Calculated properties

crystal  space group  theory  distance between the nearest scandium and arsenic atoms [Å]
Sc₄As₃  I-43d  r2SCAN  2.72